According to r²SCAN+SOC, a neutral Si monovacancy in Ta<sub>5</sub>Si<sub>3</sub>N (P6<sub>3</sub>/mcm) (36-atom cell, chemical potentials of the pure elements) (remark: doubtful: it includes the strain energy of another functional's geometry) has an energy of formation of 2.70 eV.

According to r2SCAN meta-GGA, neutral interstitial Li in MgCd<sub>2</sub>Te<sub>3</sub> (P3m1) (36-atom cell, chemical potentials of the pure elements) has an energy of formation of 0.45 eV.